Task: estimate the PBEsol result for tetragonal Ni4PdPt3 (I4/mmm).
Answer: density of states within about 0.2 eV of the Fermi level 1.558 states/eV per atom, spin polarisation near the Fermi level -51.15 %, shear modulus (Hill average) 100.2 GPa, Young's modulus (Hill average) 264.1 GPa, elastic constant C11 394.5 GPa and elastic constant C12 150.8 GPa

Task: estimate the r2SCAN-L result for tetragonal TaAlC2 (P4/mmm).
Answer: density of states within about 0.2 eV of the Fermi level 0.210 states/eV per atom and mean Fermi velocity 5.076 10⁵ m/s

Q: What does HSE03 give for Pt2CuAl (P4mm)?
A: The density of states within about 0.2 eV of the Fermi level is 0.281 states/eV per atom and the mean Fermi velocity is 6.200 10⁵ m/s.

Task: estimate the HSE06 result for CaCu3 (R-3m).
Answer: density of states within about 0.2 eV of the Fermi level 0.329 states/eV per atom and mean Fermi velocity 9.211 10⁵ m/s

Task: estimate the MN12-L result for CrB-type vanadium monoboride (Cmcm) (-2.4% uniaxial deformation along [010]).
Answer: density of states within about 0.2 eV of the Fermi level 0.267 states/eV per atom and mean Fermi velocity 4.018 10⁵ m/s

Q: What does PBEsol give for tetragonal TiMoCN (P4mm)?
A: The density of states within about 0.2 eV of the Fermi level is 0.526 states/eV per atom, the shear modulus (Hill average) is 165.6 GPa, the Young's modulus (Hill average) is 423.4 GPa, the elastic constant C11 is 522.0 GPa, the elastic constant C12 is 288.5 GPa and the elastic constant C13 is 158.3 GPa.

Q: What does PBEsol give for orthorhombic Sr3Ga2SnSi (Imm2)?
A: The density of states within about 0.2 eV of the Fermi level is 0.310 states/eV per atom.

Task: estimate the PBEsol result for tetragonal BaYCa2Pt (P4/mmm) (remark: doubtful).
Answer: density of states within about 0.2 eV of the Fermi level 0.885 states/eV per atom

Q: What does optB88-vdW give for fluorite-type AuIn2 (+1.5% uniaxial deformation along [110])?
A: The density of states within about 0.2 eV of the Fermi level is 0.352 states/eV per atom, the mean Fermi velocity is 11.88 10⁵ m/s, the energy relative to the unstrained cell is 0.838 meV/atom and the uniaxial stress, positive in tension is 0.735 GPa.

Q: What does HSEsol give for tetragonal ScLa2Y (P4/mmm)?
A: The density of states within about 0.2 eV of the Fermi level is 0.881 states/eV per atom and the mean Fermi velocity is 4.437 10⁵ m/s.

Task: estimate the PBEsol result for YMn2Ga2C (P4/mmm) (-3% uniaxial strain along [100]).
Answer: density of states within about 0.2 eV of the Fermi level 0.551 states/eV per atom, spin polarisation near the Fermi level -15.33 %, largest spin moment on one atom 1.073 μB, energy relative to the unstrained cell 13.20 meV/atom and uniaxial stress, positive in tension -10.48 GPa

Q: What does r²SCAN give for hexagonal Zr6Si2P (P-62m)?
A: The density of states within about 0.2 eV of the Fermi level is 0.294 states/eV per atom.

Task: estimate the PBEsol result for tetragonal PtPd3 (I4/mmm).
Answer: density of states within about 0.2 eV of the Fermi level 2.027 states/eV per atom, mean Fermi velocity 2.698 10⁵ m/s, Drude plasma energy (mean over directions) 6.715 eV, Drude plasma energy (in the basal plane) 6.914 eV, Drude plasma energy (along c) 6.297 eV and resistivity times mean free path, ρλ (mean over directions) 4.355 10⁻¹⁶ Ω m²

Task: estimate the HSE06+D3(BJ) result for orthorhombic OsOI2 (Immm).
Answer: density of states within about 0.2 eV of the Fermi level 0.234 states/eV per atom and mean Fermi velocity 8.176 10⁵ m/s

Q: What does PBEsol give for orthorhombic W2Nb (Cmcm) ((100) biaxial strain, ε = -1.2%)?
A: The density of states within about 0.2 eV of the Fermi level is 0.406 states/eV per atom, the energy relative to the unstrained cell is 7.562 meV/atom and the mean in-plane stress, positive in tension is -6.279 GPa.

Q: What does r²SCAN give for cubic Mg3Ca (Pm-3m)?
A: The density of states within about 0.2 eV of the Fermi level is 0.572 states/eV per atom, the mean Fermi velocity is 7.897 10⁵ m/s, the Drude plasma energy (mean over directions) is 6.417 eV and the resistivity times mean free path, ρλ (mean over directions) is 10.48 10⁻¹⁶ Ω m².